First-principles data

At the DFT (r2SCAN) level, GeHfRh (P-62m) shows a rigidity modulus of 81.9 GPa, an E-modulus of 215 GPa, a Poisson's coefficient ν of 0.31, a calculated density of 12 g/cm³, a bulk modulus of 192 GPa and a universal anisotropy index A^U of 0.14.

According to r²SCAN+U, CsMo3O9 (C2/m) has a mean Bader basin volume V_Bader of Cs of 36.9 Å³, a mean Bader basin volume V_Bader of Mo of 9.4 Å³ and a mean Bader basin volume V_Bader of O of 15.2 Å³.

At the DFT (r2SCAN) level, ScNi2IrB (P4/mmm) shows a bulk modulus K of 196 GPa.

At the DFT (r2SCAN) level, CNbTa3 (C2/m) shows an elastic constant C11 of 330 GPa, an elastic constant C12 of 174 GPa, an elastic constant C13 of 131 GPa, an elastic constant C22 of 373 GPa, an elastic constant C23 of 149 GPa and an elastic constant C33 of 362 GPa.

At the r²SCAN+U level, F3Fe4O5 (P1) shows a rigidity modulus of 65.9 GPa, an E-modulus of 172 GPa, a Poisson's coefficient ν of 0.30, a calculated density of 4.64 g/cm³, a bulk modulus of 132 GPa and a universal anisotropy index A^U of 1.7.

According to r²SCAN shifted to the HSE06 gap, CaCs2H6Ru (P-3m1) has a refractive index for 589 nm light polarised normal to the c axis of 1.84 and an index of refraction for c-polarized light (589 nm) of 1.98.

According to DFT (r2SCAN), As2Sc3 (Pnma) has a mean ε2 over 800–2500 nm (interband only, no Drude term) of 17.

According to DFT (r2SCAN), AuBi2Pd2 (P4/mbm) has an average volume per atom of 21 Å3/atom.

At the DFT (r2SCAN) level, eta-carbide CCr3Nb3 shows a volume-normalised absorption cross-section of a small spherical particle in water over 400–700 nm of 9.7 μm²/μm³ and a volume-normalised absorption cross-section of a small spherical particle in water over 700–1350 nm of 3.2 μm²/μm³.

At the r²SCAN+U level, NaO3W (Pm-3m) shows a rigidity modulus of 108 GPa, an E-modulus of 277 GPa, a Poisson's coefficient ν of 0.29, a calculated density of 7.21 g/cm³, a bulk modulus of 215 GPa and a universal anisotropy index A^U of 1.5.

At the DFT (r2SCAN) level, Al2LaY4 (R-3m) shows a bulk modulus K of 49 GPa.

At the DFT (r2SCAN) level, Ag4F7In (P-1) shows a formation energy from the elements of -1.7 eV per atom.

At the r²SCAN+rVV10 level, FrDyCdSe3 (Cmcm) (remark: 4f levels left out) shows a convex hull distance ΔE_hull of 0.0 meV per atom, a calculated density of 6.43 g/cm³ and a formation energy with SOC of -1.587 eV per atom.

At the DFT (r2SCAN) level, NiPtY2 (Amm2) shows a partial DOS of Y 4d states at EF per eV and Y atom of 0.85, a partial DOS of Ni 3d states at EF per eV and Ni atom of 0.37 and a partial DOS of Pt 5d states at EF per eV and Pt atom of 0.14.

According to r²SCAN+rVV10, Br6NpRb2Tl (P2_1/c) has a formation energy from the elements of -1.8 eV per atom.

According to DFT (r2SCAN), Ca3Ga2O12Si3 (Ia-3d) has an O 2p electron count per atom (filled states) of 5.2 and a normalized first moment of the occupied O 2p projected density of states about the VBM of -2.12 eV.

According to DFT (r2SCAN), AgCu3Pd3 (P6_3/m) has a ħω_p (intraband, unscreened) of 4.76 eV, a Q_LSP (−ε′/ε″) at 633 nm of 0.42, a fraction of incident sunlight absorbed by an opaque specimen of 34 %, a visible light transmittance of a 10 nm film of 26 %, a hyperbolic bandwidth of 0.00 eV and a mean ε2 over 800–2500 nm (interband only, no Drude term) of 37.

According to r²SCAN+U, Mn2CrO4 (C2/c) has a CBM effective mass of 1.60 mₑ.

At the DFT (r2SCAN) level, Fe6Ge6Mg (P6/mmm) shows an average QTAIM charge of Mg of 1.66 e, an average QTAIM charge of Fe of 0.14 e and an average QTAIM charge of Ge of -0.41 e.

At the r²SCAN+rVV10 level, CdCs2HfS4 (Fddd) shows an average QTAIM charge of Cs of 0.83 e, an average QTAIM charge of Cd of 0.80 e, an average QTAIM charge of Hf of 2.04 e and an average QTAIM charge of S of -1.13 e.

According to DFT (r2SCAN), ordered ScIn0.5Al0.5 (I4/mmm) has an ε2^inter(0.5 eV) of 41, an ε2^inter(0.75 eV) of 28, an ε2^inter(1 eV) of 25, an ε2^inter(1.25 eV) of 16, an ε2^inter(1.5 eV) of 16 and an ε2^inter(2 eV) of 17.

According to r²SCAN+rVV10, Cr2MgS4 (P-3m1) has an elastic constant C11 of 162 GPa, an elastic constant C12 of 43.7 GPa, an elastic constant C13 of 20.5 GPa, an elastic constant C33 of 60.2 GPa, an elastic constant C44 of 23.3 GPa and an elastic constant C14 of 4.9 GPa.

According to r²SCAN+rVV10, KPTc (P4/nmm) has a DOS at the Fermi level of 0.67 per eV per atom.

At the DFT (r2SCAN) level, B4Ca2Ir4Pt (Fmmm) shows a worst-axis ρ0λ of 98.9 ×10⁻¹⁶ Ω m².

According to DFT (r2SCAN), Al3Ba (Pmma) has an average QTAIM charge of Ba of 1.13 e and an average QTAIM charge of Al of -0.38 e.

At the r²SCAN+U level, AgCuIrO4 (Imma) shows a DOS at the Fermi level of 0.34 per eV per atom.

According to DFT (r2SCAN), HfMgZr2 (R-3m) has an average volume per atom of 23 Å3/atom.

At the r²SCAN + spin-orbit coupling level, NiSbY (F-43m) shows a split-off energy Δso of 0.13 eV, a valence-band spin-splitting energy of 0.00 meV, an energy separation of the spin-split conduction bands of 3 meV and a conduction band spin splitting parameter αc of 0.15 eV Å.

At the DFT (r2SCAN) level, CsTlTiO3 (Cmcm) shows a valence-band separation Ev1 − Ev2 of 0.00 eV.

According to DFT (r2SCAN), In2RhSc3 (Cmmm) has an electric field gradient Vzz at Rh of -2.72 ×10²¹ V/m² and a (Vxx − Vyy)/Vzz at the Rh site of 0.25.

According to r²SCAN+rVV10 shifted to the HSE06 gap, AsI6Li2Na (R3) has a static refractive index n(0) of 2.42, an electronic part of the relative permittivity (εel) of 5.84, an index of refraction at 589 nm of 2.67, a birefringence Δn at long wavelengths of 0.005, a birefringence (λ = 589 nm) of 0.014 and a νd of 6.3.

At the DFT (r2SCAN) level, Mn4MoSc (F-43m) shows a mean Bader basin volume V_Bader of Sc of 10.7 Å³, a mean Bader basin volume V_Bader of Mo of 20.8 Å³ and a mean Bader basin volume V_Bader of Mn of 14.7 Å³.